According to r²SCAN+U, BeFe<sub>2</sub>PaO<sub>6</sub> (#1) has an electron DOS mass m<sub>de</sub> of 19 mₑ, an effective density of states in the conduction band at 300 K of 2e+21 cm⁻³, an energy difference from the first conduction band to the next with the same spin of 0.11 eV, a m<sub>h</sub>* of 21 mₑ, a valence-band density-of-states effective mass of 15 mₑ and a 300 K effective density of valence-band states N<sub>V</sub> of 1.4e+21 cm⁻³.